a-In–Ga–Zn–O with cation ratio In:Ga:Zn = 1:2:1, 15 O atoms (those within 4 Å of the defect) at an O vacancy holding one H (charge -1; as H on metal; the missing O was bonded to 2 In and 1 Ga; nearest metals Zn at 1.6 Å, Ga at 1.7 Å, In at 2.3 Å, In at 2.5 Å and In at 3.7 Å) / r2SCAN meta-GGA (remark: not checked against measurements; a learned potential made the glass; metals trap two of the electrons, and in HSE06 such forms are almost never as stable as charge +1; without the cell's charged background, about 0.2 eV higher per unit of positive charge) / average initial-state O 1s core-level binding energy shift relative to the same atoms in the defect-free structure -0.07 eV